Calculated properties

| Compound | Space group | Case | Method | Remark | Result | measured |
|---|---|---|---|---|---|---|
| CdHg2Te3 | P3m1 | (11-20) surface, 6.9 Å film | LDA | doubtful: it includes the strain energy of another functional's geometry | surface energy γ 0.35 J m⁻² | - |
| CN3NbTi3 | R3m | O-on-N substitution (ON) (site 2 of 3), 16.7% O | PBE | - | a-axis length 3.056 angstrom; unit cell dimension c 30.00 angstrom; ⟨d⟩ from the doped site to its 6 NNs 2.217 angstrom; lattice volume change on a per-atom basis 0.607 % | - |
| MoPt | - | (100) film, about 11 Å thick ({0001} on the underlying hexagonal axes) | LDA | - | DOS within ~0.2 eV of EF 0.979 states/eV per atom | - |
| aluminum nitride | - | neutral N interstitial (N_i), 48-atom cell | PBE | - | max. displacement of host atoms 0.595 angstrom | - |
| barium zincate | P3_121 | (10-10) surface, 6.8 Å film | vdW-DF-C09 | - | EA 1.59 eV | - |
| AgCeSb2 | P4/nmm | (100) surface, 4.4 Å film | r²SCAN | - | DOS within ~0.2 eV of EF 0.366 states/eV per atom; largest single-site spin moment (m_max) 0.994 Bohr magnetons | - |
| BeCd2HgSe4 | Pmm2 | Bi-on-Se substitution (BiSe) (next to 2 Be and 2 Cd), 1 in 16 | PBEsol | - | a-axis length 4.146 angstrom; b 8.137 angstrom; unit cell dimension c 6.041 angstrom; ⟨d⟩ from the doped site to its 4 NNs 2.694 angstrom; lattice volume change on a per-atom basis 1.657 % | - |
| IrRu | P-6m2 | (11-20) surface, 9.6 Å film | PBEsol | - | DOS within ~0.2 eV of EF 1.409 states/eV per atom | - |
| galena (lead(II) sulfide) | Fm-3m | (001) surface, 12.0 Å film | PBE | - | EA 3.14 eV | PbS (Fm-3m): electron affinity = 4.6 eV (300 K) |
| C | Fd-3m | (111) surface, 12.4 Å film, hydrogen-capped | r²SCAN | - | IP 3.54 eV | - |
| ordered In0.5Ga0.5As0.5Sb0.5 | Pmm2 | Pb-on-Ga substitution (PbGa), 1 in 8 | r2SCAN+rVV10 | - | substitutional energy 1.10 eV | - |
| Cr2SbTe | P-6m2 | (11-20) surface, 6.0 Å film | PBEsol | - | DOS within ~0.2 eV of EF 0.571 states/eV per atom; spin polarisation near the Fermi level 29.38 %; largest single-site spin moment (m_max) 3.269 Bohr magnetons | - |